When ordered CdTe0.5Se0.5 (Cm) (+1.5% axial strain in the [010] direction) is calculated with PET-MAD-S 1.6 (machine-learned potential), the volume is 32.1 Å³/atom.
When ordered Hf0.25Zr0.75S2 (P-43m) is calculated with PBE, the mean electron mass is 0.37 m_e.
When HfZrSnSiS8 (Pmmm) is calculated with PBEsol, the energy of formation is -0.87 eV/atom.
We ran PBEsol on Ge3C (P21/m) and found that its volume is 17.3 Å³/atom.
We ran PET-OMat-S (machine-learned potential) on MnAg3 (Cmmm) (remark: not the ground state) and found that its shear modulus (Hill average) is 31.16 GPa, its Young's modulus (Hill average) is 83.46 GPa, its Poisson's ratio (Hill average) is 0.339, its longitudinal speed of sound in a polycrystal is 3.754 km/s, its transverse speed of sound in a polycrystal is 1.851 km/s and its elastic Debye temperature is 239.3 K.
When In4Se3S (P3m1) is calculated with PBE+D3(BJ), the volume is 28.5 Å³/atom.
We ran MACE-MPA-0 (machine-learned potential) on ZrFeH2 (Cmcm) and found that its energy of formation is -0.27 eV/atom.
When Ge7Si (P3m1) is calculated with GFN1-xTB (tight binding), the volume is 24.0 Å³/atom.